Calculated properties

Calculations on a Zn atom (bonded to 4 O; 3.40 Å from the defect) at interstitial H (charge +1; as a hydroxyl; nearest metals Ga at 2.4 Å, In at 2.6 Å, Zn at 2.8 Å, Ga at 3.2 Å and Zn at 3.3 Å) in amorphous InGaZnO4 of low density (4.75 g/cm³) with HSE06 on r²SCAN geometries (remark: such values missed their lab check; a learned potential made the glass) yield a C_Q(⁶⁷Zn) of 14.0 MHz.